First-principles data

r2SCAN+SOC predicts that electron transport in calcium lanthanum silver selenide Ca2LaAgSe4 (P2/m) has a 900 K Seebeck coefficient when doped to 1e+18 carriers per cubic centimeter of -616 μV K⁻¹, a 900 K Seebeck coefficient when doped to 1e+19 carriers per cubic centimeter of -421 μV K⁻¹, a 900 K Seebeck coefficient when doped to 1e+20 carriers per cubic centimeter of -226 μV K⁻¹ and a 900 K Seebeck coefficient when doped to 1e+21 carriers per cubic centimeter of -57 μV K⁻¹. r2SCAN+SOC predicts that hole carriers in GaSO4F (C2/c) has a 900 K Seebeck coefficient when doped to 1e+18 carriers per cubic centimeter of 807 μV K⁻¹, a 900 K Seebeck coefficient when doped to 1e+19 carriers per cubic centimeter of 609 μV K⁻¹, a 900 K Seebeck coefficient when doped to 1e+20 carriers per cubic centimeter of 411 μV K⁻¹ and a 900 K Seebeck coefficient when doped to 1e+21 carriers per cubic centimeter of 222 μV K⁻¹. r2SCAN+SOC predicts that electron transport in CdAsP (I2_12_12_1) (remark: The undoped crystal's own electrons and holes change the coefficient by 10 μV/K or more up to 10¹⁸ per cm³ at 900 K, and the second set's often at heavier doping and lower temperature too. Those values hang on the gap, and on giving electrons and holes the same relaxation time. r2SCAN usually makes a gap too narrow. HSE06 gives these bands a gap of 1.16 eV) has a 900 K Seebeck coefficient when doped to 1e+18 carriers per cubic centimeter of -471 μV K⁻¹, a 900 K Seebeck coefficient when doped to 1e+19 carriers per cubic centimeter of -350 μV K⁻¹ and a 900 K Seebeck coefficient when doped to 1e+20 carriers per cubic centimeter of -172 μV K⁻¹. r2SCAN+SOC gives electron transport in wurtzite BeTe a 900 K Seebeck coefficient when doped to 1e+18 carriers per cubic centimeter of -744 μV K⁻¹, a 900 K Seebeck coefficient when doped to 1e+19 carriers per cubic centimeter of -546 μV K⁻¹, a 900 K Seebeck coefficient when doped to 1e+20 carriers per cubic centimeter of -350 μV K⁻¹ and a 900 K Seebeck coefficient when doped to 1e+21 carriers per cubic centimeter of -168 μV K⁻¹.